First-principles data

r2SCAN gives Sc₂Co₂Sn [P4/mbm] (remark: the magnetic order is undecided) a net spin moment of 0.00 μ_B/atom.

r2SCAN gives Zr3Ni4As4 [I-42m] a net spin moment of 0.00 μ_B/atom.

r2SCAN gives Sr2MnInO5 [Ima2] a net spin moment of 0.00 μ_B/atom.

r2SCAN+U predicts that MnV3O5 [P-1] has a net spin moment of 0.00 μ_B/atom.

r2SCANh predicts that Li₅CuSe₃ [P3m1] has a net spin moment of 0.00 μ_B/atom.

r2SCAN predicts that TiMnSb₂ [P3̄m1] has a net spin moment of 1.11 μ_B/atom.

r2SCAN+rVV10 predicts that SbBO₃ [Pbcm] has a net spin moment of 0.00 μ_B/atom.

r2SCAN+U predicts that RbVF₄ [P4/mmm] has a net spin moment of 0.00 μ_B/atom.